Computed values

According to HSE06@PBE, ordered Ge₀.₅Si₀.₅O₂(010) surface (Cmmm) (15.3 Å thick film) has a computed smallest direct gap of 4.236 eV.
According to SevenNet-0 (machine-learned potential), a neutral Hf-site vacancy in ordered Hf₀.₅Ti₀.₅O₂ (P2₁) (24-atom supercell, referenced to the pure elements) has a formation energy of 15.58 eV.
At the PBE0@PBE level, BiSbO₂Br₂ (Imma) shows a computed band gap of 3.18 eV.
At the PET-OMat-S (machine-learned potential) level, a neutral C-on-Si antisite (site 1 of 2) in Ge₅Si₂C (P3m1) (32-atom supercell, referenced to the pure elements) shows a formation energy of 1.65 eV.
According to PBE, Au substituting for Rh in RhAl3 (P4/mmm) (1 in 8) has a lattice constant a of 2.846 Å, a lattice constant c of 7.641 Å, a mean distance from the doped site to its 12 nearest neighbours of 2.739 Å and a change in volume per atom of 0.719 %.
At the HSE06 level, a neutral Ge-on-Zn antisite in kesterite Cu₂ZnGeTe₄ (+0.8% biaxial strain in the (001) plane, 40-atom supercell) shows a largest spin moment on one atom of 0.000 μB.
According to PBE, Mg substituting for Na (13-fold site) in Na2BaSi4 (Ima2) (1 in 8) (remark: doubtful) has a net spin moment of the cell of 0.111 μB and a largest spin moment on one atom of 0.008 μB.
At the PBE level, a 2D form of CdCl₂ (R3̄m) (3 monolayers) shows an ionization potential of 7.96 eV.
According to PBEsol, VW₂Ge₆ (C2/m) has a formation energy of -0.11 eV/atom.
At the r2SCAN level, Mg4AsBrCl4 (Amm2) shows a shear modulus (Hill average) of 11.51 GPa, a Young's modulus (Hill average) of 31.13 GPa, an energy of mixing from Mg4AsCl5 and Mg4AsBr5 in the P-62m structure of 0.430 meV/atom, a Poisson's ratio (Hill average) of 0.352, a longitudinal speed of sound in a polycrystal of 4.420 km/s and a transverse speed of sound in a polycrystal of 2.113 km/s.
According to r²SCANh, a neutral S-site vacancy in B1 BaS (cell size N_atoms = 32) has a largest spin moment on one atom of 0.020 μB.
At the WC level, B1 ZrN(001) surface (6.8 Å thick film) shows a density of states within about 0.2 eV of the Fermi level of 0.304 states/eV per atom.